Calculated properties

Formula; Symmetry; Case; Functional; Remark; Result
LaNiO4; P-1; +2% uniaxial strain along [001]; PET-OMat-S (machine-learned potential); without LO-TO splitting; top optical phonon 820 cm⁻¹
AlHf4N4; #87; -; r2SCAN meta-GGA; -; energy of formation -1.41 eV per atom
BaSnHgO2Cl2; Cm; -; DFT (PBEsol); doubtful; hole mass (harmonic mean over directions) 1.637 m_e
LaSbO3; #160; -; r2SCAN meta-GGA; -; volume 20.6 Å³ per atom